Calculated properties

With DFT (PBEsol), we obtain for CsKNaAlH6 (space group F-43m, no. 216) a density of 2.677 g/cm³, a mean distance to the nearest neighbour of 2.072 Å, a lattice constant a of 8.271 Å, a mean distance from Cs to its 12 nearest neighbours of 2.938 Å and a mean distance from K to its 12 nearest neighbours of 2.938 Å.

With PBE+D3(BJ), we obtain for ordered W0.5Mo0.5Se2 (space group Pmmn, no. 59) a hole mass (harmonic mean over directions) of 0.894 m_e.

In the lab, LiNbO3 (R3c) shows an electron affinity of 1.5 eV. Calculations on the (11-20) surface of ferroelectric LiNbO3 (space group R3c) (10.4 Å film) with DFT (PBE) yield an electron affinity of 3.52 eV.

With DFT (PBE), we obtain for ordered Sn0.2Si0.8C (space group I-4m2, no. 119) a lattice constant a of 3.187 Å and a lattice constant c of 22.70 Å.

Calculations on a sheet of GeBiSbSe4 (space group R3m) (1 layer) with rev-vdW-DF2 (remark: doubtful) yield a work function of 5.01 eV.

Calculations on a two-dimensional crystal of HfSTe (space group P3m1, no. 156) (N = 2 layers) with optB86b-vdW (remark: doubtful) yield a work function of 4.80 eV.

With PET-OMat-S (machine-learned potential), we obtain for the (100) surface of CoPd (space group Pmmn) (7.9 Å film) a surface energy of 1.77 J/m².

With PET-OMat-S (machine-learned potential), we obtain for CdMnTe2 (space group Pmn21, no. 31) (remark: not the ground state) an energy of formation of -0.29 eV per atom.

With DFT (r2SCAN), we obtain for LuGe2NbO8 (space group I-4m2) a shear modulus (Hill average) of 88.81 GPa, a Young's modulus (Hill average) of 233.0 GPa, an elastic constant C11 of 364.9 GPa, an elastic constant C12 of 74.38 GPa, an elastic constant C13 of 137.2 GPa and an elastic constant C33 of 458.4 GPa.

Calculations on a neutral interstitial O atom in w-aluminium nitride (supercell size: 48 atoms, reference: pure elements) with SevenNet-l3i5+D3(BJ) (machine-learned potential) yield a defect formation energy of 1.56 eV.

With WC, we obtain for the (010) facet of wolframite-type zinc tungsten oxide (t_film = 11.4 Å) (remark: doubtful: it includes the strain energy of another functional's geometry) a surface energy of 0.38 J/m².

Calculations on MgCdSnGeO6 (space group R3) with DFT (PBEsol) yield a hole mass (harmonic mean over directions) of 2.344 m_e and an energy of mixing from MgCdSn2O6 and MgCdGe2O6 in the R3 structure of 12.01 meV/atom.

Calculations on the (100) surface of PdNiGe (space group Pmn21) (3.9 Å film) with DFT (r2SCAN) (remark: doubtful: it includes the strain energy of another functional's geometry) yield a surface energy of 1.50 J/m².

With DFT (LDA), we obtain for an Al-on-Si substitution in Cu2HgSiSe4 (space group I-4, no. 82) (1/4 substitution) a calculated gap between filled and empty levels of 0.000 eV.

Calculations on the (10-10) facet of Al5InN6 (space group P31m, no. 157) (t_film = 9.6 Å) with DFT (PBE) yield a mean distance to the nearest neighbour of 1.875 Å, a distance between the film's outermost nuclei of 8.485 Å and a shortest distance between two atoms of 1.790 Å.

With DFT (PBEsol), we obtain for the (101) facet of tetragonal zirconium oxide sulfide (space group P4/nmm, no. 129) (t_film = 9.3 Å) an ionization potential of 5.30 eV.

With PBE+D3(BJ), we obtain for β-V2O5 (space group P21/m) a hole mass (harmonic mean over directions) of 2.691 m_e.

With DFT (PBEsol), we obtain for the (110) facet of TiNbSi4 (space group F222, no. 22) (t_film = 4.1 Å) a mean distance to the nearest neighbour of 2.476 Å, a distance between the film's outermost nuclei of 2.665 Å and a shortest distance between two atoms of 2.404 Å.

Calculations on the (100) facet of W3Ge2Si4 (space group C2/m, no. 12) (t_film = 17.8 Å) with DFT (PBE) yield a work function of 4.64 eV.

Calculations on a neutral Cd vacancy (next to 1 S and 3 Se) in ordered CdS0.5Se0.5 (space group R3m, no. 160) (supercell size: 28 atoms, reference: pure elements) with PET-OMat-S (machine-learned potential) yield a defect formation energy of 3.40 eV.

As measured, MgO (Fm-3m) has an ionisation energy of 6.7 eV (MIES). Calculations on the (110) surface of MgO (space group Fm-3m) (10.5 Å film) with PBE+D3(BJ) yield an ionization potential of 4.65 eV.

Calculations on the (110) facet of sinoite (disilicon dinitride oxide) (t_film = 4.7 Å) with PBE+D3(BJ) yield an electron affinity of 3.06 eV.

With DFT (PBEsol), we obtain for B27 titanium monosilicide a volume of 14.5 Å³ per atom.

With DFT (LDA), we obtain for a two-dimensional crystal of iron diiodide (space group P-3m1, no. 164) (1-layer slab) a calculated band gap of 0.00 eV.